rhombohedral lanthanum aluminate (R-3c, #167), Mg–N defect pair (Mg_Al–N_O), energetically preferred configuration in each charge state | DFT-HSE06 (remark: rough, as the host's stress is far from linear; it may have changed its form; not checked against measurements) | change in defect formation energy at -2% biaxial strain in the (001) plane for charge state +2, with the Fermi level at the VBM: 1012 meV